DFT results

rhombohedral GaIn6Sb7 [R3m], +1.6% (0001) biaxial strain | revPBE (remark: doubtful) | density of states within about 0.4 eV of the Fermi level: 0.049 states/eV per atom
In3V3As8 [Pm] | DFT-LDA | density of states within about 0.4 eV of the Fermi level: 0.611 states/eV per atom | largest spin moment on one atom: 0.013 μB
Co [Fm-3m], no spin | DFT (PBE) | density of states within about 0.4 eV of the Fermi level: 2.122 states/eV per atom
orthorhombic Co2Ge [Pnma] | DFT (PBEsol) | density of states within about 0.4 eV of the Fermi level: 1.066 states/eV per atom | spin polarisation near the Fermi level: -15.94 % | largest spin moment on one atom: 0.490 μB
monoclinic Zr2Hf2Se5Te3 [Pm], +2.4% (100) biaxial strain | PBE+D3(BJ) | density of states within about 0.4 eV of the Fermi level: 0.205 states/eV per atom | energy relative to the unstrained cell: 6.444 meV/atom | mean in-plane stress, positive in tension: 1.620 GPa
cubic BiSe2 [Pa-3] | SCAN (remark: doubtful) | density of states within about 0.4 eV of the Fermi level: 0.801 states/eV per atom
spinel Cr2CuS4, starting from the Fd-3m phase | MS2 | density of states within about 0.4 eV of the Fermi level: 0.367 states/eV per atom | spin polarisation near the Fermi level: 62.42 % | largest spin moment on one atom: 2.819 μB | energy relative to the I41/amd structure: 0.000 meV/atom
TaNbCN [Cm], Cm order with 75% unlike pairs | PW91 | density of states within about 0.4 eV of the Fermi level: 0.500 states/eV per atom
trigonal MoWNb2S8 [P3m1], (0001) in-plane biaxial strain of +3%, no out-of-plane cell relaxation | DFT-LDA (remark: doubtful) | density of states within about 0.4 eV of the Fermi level: 0.373 states/eV per atom
monoclinic WHfN2 [C2/m] | LDA (VWN) | density of states within about 0.4 eV of the Fermi level: 0.323 states/eV per atom
MgCuSe2 [P4mm] | rev-vdW-DF2 | density of states within about 0.4 eV of the Fermi level: 0.366 states/eV per atom
hexagonal Sn3Ti5 [P63/mcm] | PW91 | density of states within about 0.4 eV of the Fermi level: 0.967 states/eV per atom
tetragonal Pt3Co4Fe7 [P4/mmm] | DFT (PBEsol) | density of states within about 0.4 eV of the Fermi level: 0.827 states/eV per atom | spin polarisation near the Fermi level: -55.61 % | largest spin moment on one atom: 3.009 μB
orthorhombic Hf7ZrSi8 [Pmmm], pressure: 4 GPa | DFT (PBEsol) | density of states within about 0.4 eV of the Fermi level: 0.472 states/eV per atom
trigonal AlGa2N2As [P3m1] | WC | density of states within about 0.4 eV of the Fermi level: 0.123 states/eV per atom
monoclinic W3NbS7Se [Pm], -1% (001) biaxial strain | DFT-LDA (remark: doubtful: the average over energy may be far from the value at the Fermi level itself, and can even change the other way) | density of states within about 0.4 eV of the Fermi level: 0.238 states/eV per atom